Simulation summary

With r2SCAN meta-GGA, we obtain for an O atom (bonded to 1 In, 2 Ga and 1 Zn; 3.10 Å from the defect) at interstitial H (charge -1; as a hydroxyl; nearest metals Zn at 2.2 Å, Ga at 2.4 Å, Ga at 2.6 Å, In at 2.7 Å and Ga at 3.1 Å) in non-crystalline InGaZnO$_4$ (remark: not checked against measurements; a learned potential made the glass; the structure isn't a minimum in HSE06; metals trap two of the electrons, and in HSE06 such forms are almost never as stable as charge +1; includes a lasting rearrangement of the glass; without the cell's charged background, about 0.2 eV higher per unit of positive charge; with the core hole its sign may differ) an initial-state ΔBE(O 1s) vs. the O mean in the defect-free film of 0.33 eV and an initial-state O 1s core-level binding energy shift relative to the same atom in the defect-free structure of -0.03 eV.